Simulation summary

Compound & Symmetry & Case & Theory & Remark & Result \\
\hline
MoPt$_{3}$ & P4/mmm & - & AM05 & - & density of states within about 0.2 eV of the Fermi level 0.775 states/eV per atom; mean Fermi velocity 5.233 10⁵ m/s \\
Al$_{3}$Ni$_{2}$ & Immm & +2% biaxial strain in the (100) plane & HSE06 hybrid DFT & doubtful: it relaxed to a cell whose proportions differ from the given one's by over 8% & density of states within about 0.2 eV of the Fermi level 0.306 states/eV per atom; energy relative to the unstrained cell 3.935 meV/atom; mean in-plane stress, positive in tension 2.512 GPa \\